Calculated properties

HSE06 run on Cu3 In8 Ir1 in No. 221, under 4.5 GPa (remark: doubtful) finished: DOS within ~0.4 eV of E_F = 0.351 states/eV per atom
PBEsol run on Co6 Nb1 Ni3 Ti2 in No. 160, -1% isotropic strain within the (112̄0) plane finished: DOS within ~0.4 eV of E_F = 1.101 states/eV per atom, E(ε) − E(0) = 3.101 meV per atom, mean in-plane stress (negative in compression) = -4.509 GPa
HSE06 run on Al1 Nb2 Sn3 in No. 43 finished: DOS within ~0.4 eV of E_F = 0.367 states/eV per atom
PBEsol run on HfRuGe in Pnma, +1% biaxial strain in the (100) plane, other dimensions held finished: DOS within ~0.4 eV of E_F = 0.453 states/eV per atom, E(ε) − E(0) = 4.744 meV per atom, mean in-plane stress (negative in compression) = 4.669 GPa
HSE03 run on Cu5 Ni4 Ru3 in No. 156 finished: DOS within ~0.4 eV of E_F = 0.417 states/eV per atom, DOS spin polarization near E_F = -46.42 %, maximum atom-resolved spin moment = 1.607 μ_B
MS2 run on ordered Al₃Te₃.₅Se₀.₅ in No. 6 (remark: doubtful: the average over energy may be far from the value at the Fermi level itself, and can even change the other way) finished: DOS within ~0.4 eV of E_F = 0.184 states/eV per atom
r2SCAN+D3(BJ) run on C₁₈H₁₀Cl₂P₂O₄ in No. 14 finished: DOS within ~0.4 eV of E_F = 0.073 states/eV per atom
HSE06 run on Si2 Y1 in No. 15, cell parameters taken from NpSi₂ finished: DOS within ~0.4 eV of E_F = 0.369 states/eV per atom
PBEsol run on Ba4 Se10 Ti3 in No. 139, cell parameters taken from Ba₄Zr₃Se₁₀ finished: DOS within ~0.4 eV of E_F = 0.324 states/eV per atom
r2SCAN+D3(BJ) run on Nb1 Pt1 S2 Se1 Te1 in No. 1, P1 site ordering, fraction of unlike pairs = 80% finished: DOS within ~0.4 eV of E_F = 0.469 states/eV per atom
HSE06 run on Ca4FeNi2C5 in C2/m, -3% biaxial strain in the (001) plane (remark: not the ground state; doubtful: the run may have ended in a false, metastable or unconverged electronic or spin state) finished: DOS within ~0.4 eV of E_F = 0.166 states/eV per atom, DOS spin polarization near E_F = -14.68 %, maximum atom-resolved spin moment = 2.925 μ_B, E(ε) − E(0) = 28.41 meV per atom, mean in-plane stress (negative in compression) = -3.625 GPa
HSE06 run on Pt1 Rh5 in No. 123 finished: DOS within ~0.4 eV of E_F = 0.964 states/eV per atom